First-principles data

| crystal | symmetry | case | theory | ΔE vs. competing-phase mixture (PBEsol) [meV/atom] |
|---|---|---|---|---|
| MgZrAs₂ | #186 | compare: mixture | PBEsol against the same mixture relaxed again | 41 |